Calculated properties

[HISS+SOC] Ta6CSb in R-3: calculated electronic band gap = 0.00 eV
[HISS] Sr2ZnCd3Sn2Si2 in C2, at the lattice parameters of Sr2ZnCd3Ge2Si2: calculated electronic band gap = 0.00 eV
[HSE06] CaO2 in Pna2_1, -3% biaxial (001) strain at constant perpendicular cell length: calculated electronic band gap = 5.97 eV
[GW (G0W0@HSE06)] AlScIn2N4 in Cmmm: calculated electronic band gap = 2.25 eV